Computed values

With vdW-DF3-opt2, we obtain for neutral Al on the Ag site (Al_Ag) (site 1 of 3) in AlGa3Ag4Ba2 (C222) (30-atom cell, from the pure elements) (remark: doubtful: it includes the strain energy of another functional's geometry) a formation energy of -0.42 eV.
With DFT (LDA), we obtain for neutral Te on the S site (Te_S) (site 1 of 3) in Zn5S3Te2 (Cm) (30-atom cell, from the pure elements) (remark: doubtful: it includes the strain energy of another functional's geometry) a formation energy of 0.61 eV.